We ran LC-ωPBE-D3(BJ)/SMD//B3LYP-D4 on Si–C bond oxidation by H2O2 in aqueous solution for the SiF3-CH3 cluster model of low-k organosilicate glass (3 further explicit waters, etchant at 1 mol/L, multistep oxidation) (remark: this method missed its lab check; the change with temperature is unreliable) and found that its log10 of the pseudo-first-order Eyring rate constant per bond in s⁻¹ at 80 °C and 1 mol/L etchant is -12.7.
We ran r²SCAN on r²SCAN+rVV10 geometries on intact adsorbed BCl3 on hydroxylated α-quartz SiO2(0001) (9.7 geminal OH/nm²) (coverage 0.70 per nm²) and found that its adsorption-induced vacuum level shift ΔE_vac (relative to the surface without adsorbate) is 0.60 eV.
We ran ωB97M-V//ωB97X-D3(BJ) on the gas-phase dissociation MgMe(OH)⁺ → Mg(OH) + CH3⁺ (remark: not checked against measurements) and found that its dissociation energy (T = 0 K) is 3.54 eV.
When the Nb_Ga defect in β-Ga2O3 (C2/m) (octahedral Ga site, charge +2, no free-carrier scattering, 1e20 defects/cm³, averaged over directions) is calculated with r²SCAN + T-matrix and Boltzmann transport (remark: this method missed its lab check on dopants that give free carriers), the LTC at 300 K with the defect modelled solely by its mass difference ΔM is 18.5 W/(m·K).
We ran optB88-vdW//rev-vdW-DF2 on C2H4 adsorbate on the silicon-terminated (112) face of tetragonal-phase WSi2 (remark: the same calculation in rev-vdW-DF2 missed its lab check on binding energies) and found that its ΔG_ads (harmonic approximation, 200 °C, 10 Pa) is -0.08 eV, its ΔG_ads (harmonic approximation, 300 °C, 10 Pa) is 0.18 eV and its ΔG_ads (harmonic approximation, 400 °C, 10 Pa) is 0.43 eV.
We ran RPBE on r²SCAN geometries on glide on (110) with slip vector 1/2[1-10] in TiN (Fm-3m) (under 3% tensile strain along the plane's normal, counting the work against that constant stress) (remark: not checked against measurements) and found that its unstable stacking fault energy γ_usf with relaxation only normal to the slip plane is 685 mJ/m².
We ran PBEsol+SOC + Landauer transport on the bcc Ta(110)/CsCl-type NiAl(110) interface (listed from the bottom up, matched at 6:4 surface cells, each crystal's close-packed rows turned from the last one's by 16°) (remark: the same calculation in r2SCAN missed its lab check on sharp joins of pure metals; an idealized interface) and found that its area-specific resistance is 1.05 fΩ m², its electron reflection coefficient R (mean), bottom Ta side incidence is 68.4 %, its average reflection probability of electrons arriving from the overlying NiAl is 46.8 % and its area-normalized Landauer conductance is 0.5477 ×10¹⁵ S/m².
When an O atom (bonded to 2 In and 1 Ga; 3.59 Å from the defect) at an O vacancy (charge 0; the missing O was bonded to 2 In and 1 Ga; nearest metals Ga at 1.5 Å, In at 1.7 Å, In at 2.7 Å, Ga at 3.1 Å and Ga at 3.2 Å) in a-InGaO (In:Ga = 1:1) is calculated with HSE06 on r²SCAN geometries (remark: such values missed their lab check; a learned potential made the glass), the C_Q(¹⁷O) is 4.59 MHz.